Simulation summary

- subsurface H migration toward the (10-10) surface of Ru, the most weakly bound atom of an adsorbed layer of 10.1 H atoms/nm² (7 per cell), with the others left on the surface, from its most stable site up to 2.15 Å deep to that on the surface, no tunneling: rev-vdW-DF2 + harmonic transition-state theory (remark: not checked against measurements) log₁₀ rate constant (s⁻¹) at 200 °C 11.1, log₁₀ rate constant (s⁻¹) at 300 °C 11.4, log₁₀ rate constant (s⁻¹) at 400 °C 11.7